the reaction Co(iPr-dad)2(g) + 1/2 Si2H6(g) → CoSi(s) + 2 CH3CH(CH3)NCCHNC(CH3)CH3(g) + 7/2 H2(g) (iPr-dad: 1,4-diisopropyl-1,4-diazabutadiene) was studied in optB88-vdW//rev-vdW-DF2 (remark: this method missed its lab check, putting depositions too far uphill), where its electronic reaction energy equals 2.60 eV, its reaction free energy with each gas at 1 bar (200 °C) equals -0.86 eV, its reaction free energy with each gas at 1 bar (300 °C) equals -1.46 eV and its reaction free energy with each gas at 1 bar (400 °C) equals -2.07 eV.
Within rev-vdW-DF2, the reaction Co(acac)2(g) + 11 H2(g) → Co(s) + 2 CH3CHCH2(g) + 4 CH4(g) + 4 H2O(g) (acac: acetylacetonate) (remark: this method missed its lab check, putting depositions too far uphill) is found to have an electronic reaction energy of -5.72 eV, a reaction free energy with each gas at 1 bar (200 °C) of -4.01 eV, a reaction free energy with each gas at 1 bar (300 °C) of -3.98 eV and a reaction free energy with each gas at 1 bar (400 °C) of -3.92 eV.
the reaction Ru(Me-amd)2(CO)2(g) + 2 H2O(g) → Ru(s) + 2 CH3NC(CH3)NCH2(g) + 2 CO2(g) + 3 H2(g) (Me-amd: N,N'-dimethylacetamidinate) was studied in rev-vdW-DF2 (remark: this method missed its lab check, putting depositions too far uphill), where its electronic reaction energy equals 3.10 eV, its reaction free energy with each gas at 1 bar (200 °C) equals 0.02 eV, its reaction free energy with each gas at 1 bar (300 °C) equals -0.48 eV and its reaction free energy with each gas at 1 bar (400 °C) equals -0.98 eV.
Within RPBE//rev-vdW-DF2, the reaction Rh(CH2CHCHCH2)Cp(g) + 9 O2(g) → Rh(s) + 9 CO2(g) + 11/2 H2(g) (remark: this method missed its lab check, putting depositions too far uphill) is found to have an electronic reaction energy of -36.10 eV, a reaction free energy with each gas at 1 bar (200 °C) of -39.05 eV, a reaction free energy with each gas at 1 bar (300 °C) of -39.53 eV and a reaction free energy with each gas at 1 bar (400 °C) of -40.02 eV.
Within optB88-vdW//rev-vdW-DF2, the reaction Nb(CH3)3Cl2(g) + 6 SiH3Cl(g) → NbSi2(s) + 3 SiH2Cl2(g) + SiCl2(g) + 9/2 H2(g) + 3 CH4(g) (remark: this method missed its lab check, putting depositions too far uphill) is found to have an electronic reaction energy of -3.09 eV, a reaction free energy with each gas at 1 bar (200 °C) of -5.17 eV, a reaction free energy with each gas at 1 bar (300 °C) of -5.60 eV and a reaction free energy with each gas at 1 bar (400 °C) of -6.03 eV.
Within r²SCAN+rVV10//rev-vdW-DF2, the reaction of Ir(CH2CHCH2)3(g) with 51/2 O3(g) to give Ir(s), 9 CO2(g), 51/2 O2(g) and 15/2 H2O(g) (remark: this method missed its lab check, putting depositions too far uphill) is found to have an electronic reaction energy of -100.27 eV, a reaction free energy with each gas at 1 bar (200 °C) of -110.50 eV, a reaction free energy with each gas at 1 bar (300 °C) of -112.73 eV and a reaction free energy with each gas at 1 bar (400 °C) of -114.90 eV.
the reaction Co(EtCp)2(g) + 2 SiH2Cl2(g) → CoSi2(s) + 2 cyclo[C(CHCH3)CHCHCHCH](g) + H2(g) + 4 HCl(g) was studied in r²SCAN+rVV10//rev-vdW-DF2 (remark: this method missed its lab check, putting depositions too far uphill), where its electronic reaction energy equals 4.08 eV, its reaction free energy with each gas at 1 bar (200 °C) equals 1.17 eV, its reaction free energy with each gas at 1 bar (300 °C) equals 0.64 eV and its reaction free energy with each gas at 1 bar (400 °C) equals 0.10 eV.
the reaction Ti(CH3)2Cp2(g) + 2 SiH2I2(g) → TiSi2(s) + 12/5 CpH(g) + 4/5 H2(g) + 4 HI(g) was studied in optB88-vdW//rev-vdW-DF2 (remark: this method missed its lab check, putting depositions too far uphill), where its electronic reaction energy equals 4.10 eV, its reaction free energy with each gas at 1 bar (200 °C) equals 1.13 eV, its reaction free energy with each gas at 1 bar (300 °C) equals 0.60 eV and its reaction free energy with each gas at 1 bar (400 °C) equals 0.07 eV.
the reaction 10/3 NbSi2(s) + NbCp(CO)4(g) → 2 SiO2(s) + 13/3 NbC(s) + 14/3 SiC(s) + 5/2 H2(g) was studied in rev-vdW-DF2 (remark: this method missed its lab check, putting depositions too far uphill), where its electronic reaction energy equals -14.26 eV, its reaction free energy with each gas at 1 bar (200 °C) equals -14.57 eV, its reaction free energy with each gas at 1 bar (300 °C) equals -14.50 eV and its reaction free energy with each gas at 1 bar (400 °C) equals -14.44 eV.
Within RPBE//rev-vdW-DF2, the reaction 2 TaCl5(g) + 6 [Al(CH3)2Cl]2(g) → Ta2Al(s) + 11 Al(CH3)Cl2(g) + 13 CH3(g) (remark: this method missed its lab check, putting depositions too far uphill) is found to have an electronic reaction energy of 24.53 eV, a reaction free energy with each gas at 1 bar (200 °C) of 11.09 eV, a reaction free energy with each gas at 1 bar (300 °C) of 8.64 eV and a reaction free energy with each gas at 1 bar (400 °C) of 6.20 eV.
the reaction Ru(Me-amd)2(CO)2(g) + 6 Al(CH3)3(g) → RuAl6(s) + 2 CH3CHNCH3(g) + CH2NH(g) + HCN(g) + 2 CO(g) + 18 CH3(g) (Me-amd: N,N'-dimethylacetamidinate) was studied in r²SCAN+rVV10//rev-vdW-DF2 (remark: this method missed its lab check, putting depositions too far uphill), where its electronic reaction energy equals 32.07 eV, its reaction free energy with each gas at 1 bar (200 °C) equals 19.11 eV, its reaction free energy with each gas at 1 bar (300 °C) equals 16.81 eV and its reaction free energy with each gas at 1 bar (400 °C) equals 14.54 eV.
Within optB88-vdW//rev-vdW-DF2, the reaction Mo((CH3)3CN)2(N(CH3)2)2(g) + 6 HCHO(g) → Mo(s) + 4 C2H2(g) + 4 HCN(g) + 6 CO(g) + 15 H2(g) (remark: this method missed its lab check, putting depositions too far uphill) is found to have an electronic reaction energy of 22.19 eV, a reaction free energy with each gas at 1 bar (200 °C) of 4.24 eV, a reaction free energy with each gas at 1 bar (300 °C) of 1.24 eV and a reaction free energy with each gas at 1 bar (400 °C) of -1.78 eV.
Within r²SCAN+rVV10//rev-vdW-DF2, Ni(CH2CHCH2)2(g) + 2 SiH3N(CH3)2(g) → NiSi2(s) + 2 CH3CHCH2(g) + 2 CH3NCH2(g) + 3 H2(g) (remark: this method missed its lab check, putting depositions too far uphill) is found to have an electronic reaction energy of 0.11 eV, a reaction free energy with each gas at 1 bar (200 °C) of -2.70 eV, a reaction free energy with each gas at 1 bar (300 °C) of -3.22 eV and a reaction free energy with each gas at 1 bar (400 °C) of -3.75 eV.
the reaction Cu(P(CH3)3)Cp(g) + 3 AlH3(N(CH3)3)(g) → CuAl2(s) + AlCp(g) + 3 N(CH3)3(g) + P(CH3)3(g) + 9/2 H2(g) was studied in r²SCAN+rVV10//rev-vdW-DF2 (remark: this method missed its lab check, putting depositions too far uphill), where its electronic reaction energy equals 0.29 eV, its reaction free energy with each gas at 1 bar (200 °C) equals -3.12 eV, its reaction free energy with each gas at 1 bar (300 °C) equals -3.77 eV and its reaction free energy with each gas at 1 bar (400 °C) equals -4.43 eV.
the reaction 9 Cu(dmap)2(g) + 22 Al(CH3)3(g) → Cu9Al4(s) + 18 Al(dmap)(CH3)2(g) + 30 CH3(g) (dmap: 1-dimethylamino-2-propoxide) was studied in r²SCAN+rVV10//rev-vdW-DF2 (remark: this method missed its lab check, putting depositions too far uphill), where its electronic reaction energy equals 1.80 eV, its reaction free energy with each gas at 1 bar (200 °C) equals -9.00 eV, its reaction free energy with each gas at 1 bar (300 °C) equals -10.86 eV and its reaction free energy with each gas at 1 bar (400 °C) equals -12.69 eV.
the reaction Pt(CH3)2(cod)(g) + SiH2I2(g) → PtSi(s) + 4 C2H2(g) + 3 H2(g) + 2 CH3(g) + 2 I(g) (cod: 1,5-cyclooctadiene) was studied in RPBE//rev-vdW-DF2 (remark: this method missed its lab check, putting depositions too far uphill), where its electronic reaction energy equals 13.64 eV, its reaction free energy with each gas at 1 bar (200 °C) equals 6.32 eV, its reaction free energy with each gas at 1 bar (300 °C) equals 5.02 eV and its reaction free energy with each gas at 1 bar (400 °C) equals 3.70 eV.
the reaction Ru(tmm)(CO)3(g) + 4 SiH2I2(g) → RuSi(s) + SiI4(g) + 2 C2H4(g) + 2 SiI2(g) + 3 CO(g) + 3 H2(g) (tmm: trimethylenemethane) was studied in rev-vdW-DF2 (remark: this method missed its lab check, putting depositions too far uphill), where its electronic reaction energy equals 3.80 eV, its reaction free energy with each gas at 1 bar (200 °C) equals -0.37 eV, its reaction free energy with each gas at 1 bar (300 °C) equals -1.18 eV and its reaction free energy with each gas at 1 bar (400 °C) equals -1.99 eV.
the reaction MoO2Cl2(g) + 5 SiH2I2(g) → MoSi2(s) + SiCl2(g) + 2 SiO(g) + 5 H2(g) + 10 I(g) was studied in optB88-vdW//rev-vdW-DF2 (remark: this method missed its lab check, putting depositions too far uphill), where its electronic reaction energy equals 19.28 eV, its reaction free energy with each gas at 1 bar (200 °C) equals 13.00 eV, its reaction free energy with each gas at 1 bar (300 °C) equals 11.73 eV and its reaction free energy with each gas at 1 bar (400 °C) equals 10.46 eV.
Within optB88-vdW//rev-vdW-DF2, the reaction Rh(C2H4)2Cp(g) + 3/2 SiH2Cl2(g) → RhSi(s) + CpH(g) + 1/2 SiCl2(g) + 2 C2H4(g) + 2 HCl(g) (remark: this method missed its lab check, putting depositions too far uphill) is found to have an electronic reaction energy of 0.96 eV, a reaction free energy with each gas at 1 bar (200 °C) of -1.21 eV, a reaction free energy with each gas at 1 bar (300 °C) of -1.64 eV and a reaction free energy with each gas at 1 bar (400 °C) of -2.06 eV.
the reaction TaCp(CO)4(g) + 4 SiH2I2(g) → TaSi2(s) + 2 SiI4(g) + 5/2 C2H4(g) + 4 CO(g) + 3/2 H2(g) was studied in optB88-vdW//rev-vdW-DF2 (remark: this method missed its lab check, putting depositions too far uphill), where its electronic reaction energy equals 2.41 eV, its reaction free energy with each gas at 1 bar (200 °C) equals -0.66 eV, its reaction free energy with each gas at 1 bar (300 °C) equals -1.29 eV and its reaction free energy with each gas at 1 bar (400 °C) equals -1.92 eV.
Within r²SCAN+rVV10//rev-vdW-DF2, the reaction 1/2 [Sc(N(CH3)2)3]2(g) + 3 AlH3(N(CH3)3)(g) → Al3Sc(s) + 3 N(CH3)3(g) + 3 HCN(g) + 6 H2(g) + 3 CH4(g) (remark: this method missed its lab check, putting depositions too far uphill) is found to have an electronic reaction energy of 4.68 eV, a reaction free energy with each gas at 1 bar (200 °C) of -3.45 eV, a reaction free energy with each gas at 1 bar (300 °C) of -4.95 eV and a reaction free energy with each gas at 1 bar (400 °C) of -6.45 eV.
the reaction 3/2 Al(CH3CH(CH2)CH3)3(g) + CoCp2(g) → CoAl(s) + 1/2 AlCp(g) + 3/2 CpH(g) + 3/2 CH3CH(CH3)CH3(g) + 3 CH3C(CH2)CH3(g) was studied in r²SCAN+rVV10//rev-vdW-DF2 (remark: this method missed its lab check, putting depositions too far uphill), where its electronic reaction energy equals 0.31 eV, its reaction free energy with each gas at 1 bar (200 °C) equals -2.76 eV, its reaction free energy with each gas at 1 bar (300 °C) equals -3.35 eV and its reaction free energy with each gas at 1 bar (400 °C) equals -3.94 eV.
Within rev-vdW-DF2, the reaction 8/3 RuAl(s) + RuO4(g) → 4/3 Al2O3(s) + 11/3 Ru(s) (remark: this method missed its lab check, putting depositions too far uphill) is found to have an electronic reaction energy of -14.75 eV, a reaction free energy with each gas at 1 bar (200 °C) of -13.43 eV, a reaction free energy with each gas at 1 bar (300 °C) of -13.17 eV and a reaction free energy with each gas at 1 bar (400 °C) of -12.92 eV.
Within rev-vdW-DF2, the reaction 3 Ir(Me-amd)(CO)2(g) + 5 SiH4(g) → Ir3Si5(s) + 3 CH3CHNCH3(g) + 3 HCN(g) + 6 CO(g) + 23/2 H2(g) (Me-amd: N,N'-dimethylacetamidinate) (remark: this method missed its lab check, putting depositions too far uphill) is found to have an electronic reaction energy of 3.44 eV, a reaction free energy with each gas at 1 bar (200 °C) of -7.22 eV, a reaction free energy with each gas at 1 bar (300 °C) of -9.14 eV and a reaction free energy with each gas at 1 bar (400 °C) of -11.09 eV.